DFT results

* Mg-doped wurtzite ZnS with Mg on 50% of cation sites, stress-free, Zn$_{24}$Mg$_{24}$S$_{48}$ SQS supercell, one configuration: DFT-PBEsol (remark: not checked against measurements) low-frequency dielectric constant for E ⊥ c, clamped cell 7.68, c-axis static dielectric constant, strain-clamped 8.22, high-frequency dielectric constant perpendicular to the c axis 4.98, ε$_{∞}$ parallel to c 5.09
* wurtzite Zn$_{0.67}$Mg$_{0.33}$O with gallium substituted on 4.17% of cation sites and a compensating cation-vacancy concentration of 2.08% of cation sites, stress-free, Zn$_{29}$Mg$_{16}$Ga$_{2}$O$_{48}$ SQS supercell, one configuration: r2SCAN+rVV10 (remark: not checked against measurements) low-frequency dielectric constant for E ⊥ c, clamped cell 7.32, c-axis static dielectric constant, strain-clamped 8.68